Crystal & System & Functional & Remark & Result \\
\hline
a-Si3N4 slab terminated by NH2 (4.3 nm⁻²) and NH (4.3 nm⁻²) & reaction N-H* + Hf(OtBu)4 → N-Hf(OtBu)3* + tBuOH (Hf(OtBu)4 = tetrakis(tert-butoxo)hafnium) at a full inhibitor layer of butanal (bound by butanal → C4H8O*; 0.9 per nm²), 1.16 nm² cell & rev-vdW-DF2//r²SCAN+rVV10 & not checked against measurements; its edge-sharing tetrahedra may be unusually reactive; one patch of a glass that a learned potential made; the separated products may be too high; the slab has a lower form & ΔE_rxn (separated reactants → separated products) -0.37 eV \\
the reaction Rh(acac)(cod)* → Rh(cyclo[CH2CH2CHCHCH2CHCHCH])(acac)* + H* on Rh(211) & acac: acetylacetonate, cod: 1,5-cyclooctadiene & optB88-vdW//rev-vdW-DF2 & this method puts whole depositions too far uphill & ΔEr (each adsorbed species calculated separately) -1.24 eV \\
decomposition of surface-bound CH2N to surface-bound CH2 and nitrogen adatom on W(110) & - & rev-vdW-DF2 & not checked against measurements & ΔEr (each adsorbed species calculated separately) -0.75 eV \\
Al(CH3)2ClI* + TiI3* -> Ti(CH3)I3* + Al(CH3)ClI* on γ-TiAl(110) with Al termination & - & rev-vdW-DF2 & this method puts whole depositions too far uphill & ΔEr (each adsorbed species calculated separately) -0.40 eV \\
elementary step Mo(NH2)I* → Mo(HI)(NH)* on β-Mo2N(001) with Mo/N termination & - & r²SCAN+rVV10//rev-vdW-DF2 & this method puts whole depositions too far uphill; the program warned about an electronic state & ΔEr (each adsorbed species calculated separately) 2.62 eV \\
bond cleavage in H2* to give 2 H* at the IrSi(011) surface terminated by Si atoms (Miller indices for b < a < c) & - & optB88-vdW//rev-vdW-DF2 & not checked against measurements & ΔEr (each adsorbed species calculated separately) -0.51 eV \\
amorphous InGaZnO4 surface with an OH density of 6.9 nm⁻² & reaction O-H* + O-Zr(C5H5)(NMe2)2* → (O)2Zr(C5H5)(NMe2)* + HNMe2 (later ligand exchange; following O-H* + ZrCp(NMe2)3 → O-Zr(C5H5)(NMe2)2* + HNMe2; the grafted Zr is bonded to two O of the surface), 1.16 nm² cell & r²SCAN+rVV10 & not checked against measurements; one patch of a glass that a learned potential made & overall reaction energy to separated products, best site found 0.90 eV \\
decomposition of surface-bound SiH(CH3)2 to surface-bound Si(CH3)2 and hydrogen adatom on Ir(111) & - & rev-vdW-DF2 & not checked against measurements & ΔEr (each adsorbed species calculated separately) -1.12 eV \\
amorphous Al2O3 surface with an OH density of 7.2 nm⁻² & reaction O-H* + Ru(tmm)(CO)3 → O-Ru(CO)3(tmm·H)* (Ru(tmm)(CO)3 = tricarbonyl(trimethylenemethane)ruthenium) at a full inhibitor layer of acetylacetone (enol) (bound by Hacac + OH* → C5H7O2* + H2O; 3.6 per nm²), less one molecule per cell,, 1.11 nm² cell & optB88-vdW//r²SCAN+rVV10 & not checked against measurements; one patch of a glass that a learned potential made; the slab has a lower form & energy change of reaction from isolated reactants to adsorbed products 0.07 eV \\
NiAl(110) with 1.1 Cl per nm² on its terrace & etch step *Ni + *Cl → NiCl(g) (the Ni is an adatom, and takes Cl from the terrace), 0.92 nm² cell & RPBE//r²SCAN+rVV10 & not checked against measurements; another form of the site takes a further ligand with no barrier & surface reaction energy before product desorption -0.58 eV \\
SiClI2* → SiClI* + I* on the Si-terminated tetragonal MoSi2(112) surface & - & r²SCAN+rVV10//rev-vdW-DF2 & not checked against measurements & ΔEr (each adsorbed species calculated separately) -0.53 eV \\
the reaction CH3CCH* → CH3CC* + H* on Mo(111) & - & optB88-vdW//rev-vdW-DF2 & not checked against measurements & ΔEr (each adsorbed species calculated separately) -0.35 eV \\
(0001) facet of wurtzite-type ZnO bearing 5.6 bridging hydroxyl (OH) groups per square nanometer & reaction Hf(NMe2)4 → Hf(NMe2)3* + NMe2* (with further changes of bonds; Hf(NMe2)4 = tetrakis(dimethylamido)hafnium), 1.08 nm² cell & HSE06-D3(BJ)//r²SCAN+rVV10 & not checked against measurements; other bonds change too; the polar slab has an unscreened field & reaction energy to the adsorbed products relative to the separated reactants (annealed surface) -4.21 eV \\
the reaction NH2N* → NH2* + N* on N-terminated ε-TaN(10-11) & - & RPBE//rev-vdW-DF2 & not checked against measurements & ΔEr (each adsorbed species calculated separately) -2.16 eV \\
slab of Si(111) whose top-layer atoms are each capped with one H & etch step (*Si)3Si• + ClF3(g) → (*Si)3SiF + ClF2(g) (the dangling bond taking F from ClF3), 1.15 nm² cell & RPBE//r²SCAN+rVV10 & not checked against measurements; other bonds change too & ΔE (separated reactants → separated products) -3.58 eV; energy change on forming the adsorbed products from the separated reactants -2.77 eV \\
bare TiN(100) & reaction AlHMe2 → C2H6Al* + H* (by C-H scission, on the surface's metal atoms; AlHMe2 = hydridodimethylaluminium), 1.16 nm² cell & rev-vdW-DF2//r²SCAN+rVV10 & not checked against measurements & energy change of reaction from isolated reactants to adsorbed products -0.99 eV \\
4H-SiC(0001) with 1 ML of OH (one atop each surface Si) & reaction Ru(tmm)(CO)3 → Ru(tmm)(CO)2* + CO (Ru(tmm)(CO)3 = tricarbonyl(trimethylenemethane)ruthenium), 0.98 nm² cell & rev-vdW-DF2//r²SCAN+rVV10 & not checked against measurements; on the hexagonally stacked one of this polytype's two terraces & ΔE_rxn (separated reactants → separated products) 1.25 eV \\
decomposition of surface-bound SiHCl to surface-bound SiH and chlorine adatom on Ni(111) & - & r²SCAN+rVV10//rev-vdW-DF2 & not checked against measurements & ΔEr (each adsorbed species calculated separately) -0.62 eV \\
amorphous TiO2 surface with an OH density of 4.1 nm⁻² & reaction Ru(tmm)(CO)3 → Ru(tmm)(CO)2* + CO (Ru(tmm)(CO)3 = tricarbonyl(trimethylenemethane)ruthenium) at a full inhibitor layer of 3-hexyne (bound by hexyne + H* → C6H11*; 2.7 per nm²), 1.46 nm² cell & HSE06-D3(BJ)//r²SCAN+rVV10 & not checked against measurements; one patch of a glass that a learned potential made & energy change of reaction from isolated reactants to adsorbed products 1.71 eV; ΔE_rxn (separated reactants → separated products) 1.97 eV \\
the reaction cyclo[CH(SiCl2)CHCHCHCH]* → (Cp)* + SiCl2* on Si-terminated Mo3Si(110) & - & RPBE//rev-vdW-DF2 & not checked against measurements & ΔEr (each adsorbed species calculated separately) 0.13 eV \\
reaction Al(N(CH3)2)(EtCp)* → Al(EtCp)* + N(CH3)2* on Al/Co-terminated CoAl(110) & - & rev-vdW-DF2 & this method puts whole depositions too far uphill & ΔEr (each adsorbed species calculated separately) 0.13 eV \\
amorphous SiOCN with 11% H (modelled as Si40O40N18C10H14) & reaction Si-N + H2O → Si-OH + H-N of one molecule with one Si-N bond, at one 1.75 Å bond picked for a low product, with the attacked Si bonded to 2 O and 2 N, and the leaving N to 3 Si at angles of 125° and 126° to the bond & rev-vdW-DF2 on r²SCAN+rVV10 geometries & the same calculation in r2SCAN+rVV10 missed its lab check on reaction energies; the glass is a bond-switching model & reaction energy relative to the gas-phase molecule and the pristine glass (negative = exothermic) -1.33 eV \\
the reaction Ta(CH3CH(CH2)CH3)Cl4* → TaCl4* + CH3CH(CH2)CH3* on Al-terminated Al3Ta(110) & - & RPBE//rev-vdW-DF2 & this method puts whole depositions too far uphill; the program warned about an electronic state & ΔEr (each adsorbed species calculated separately) -0.99 eV \\
CCHCHCCHC* fragmentation step giving CCHCHC* + CHC* on an Ru(0001) slab & - & rev-vdW-DF2 & not checked against measurements & ΔEr (each adsorbed species calculated separately) -0.03 eV \\